Simulation summary

diamond-cubic Ge (Fd-3m) with 3.12% of its atoms replaced by Cd (1.4×10²¹ cm⁻³) (periodic arrangement of neutral dopant atoms, undoped bulk r2SCAN cell dimensions, without spin-orbit coupling, E_CBM evaluated at L) was studied in HSE06 on r2SCAN geometries (remark: not checked against measurements; the band edge that is followed isn't the host's outermost in this method), where its computed undoped host band gap equals 0.733 eV.

4H-SiC (P63mc) with O on 1.56% of the Si sites (7.6×10²⁰ cm⁻³) (periodic array of neutral dopants, site beside 4 C (hexagonal), at the undoped r2SCAN lattice, site symmetry m, no spin-orbit coupling) was studied in DFT (r2SCAN) (remark: not checked against measurements), where its computed undoped host band gap equals 2.605 eV.